{"formula": "initially clean amorphous HfO2 with 2.5 O atoms per nm² each replaced by 2 Br", "case": "1.20 nm² cell", "xc": "HSE06//r²SCAN+rVV10", "remark": "a rebuilt layer, which a real surface needn't reach; one patch of a glass that a learned potential made", "shift of the vacuum level from the unmodified surface (against the potential deep in the slab) [eV]": 0.37}